## monoclinic Nb₆C₅ (C2/m), H interstitial (Hᵢ)
DFT (r2SCAN) results
binding energy of one added H atom: 0.05 eV
volume that one added H atom takes up: 0.1 Å³
change of the cell's net moment with one H atom added: 0.00 μB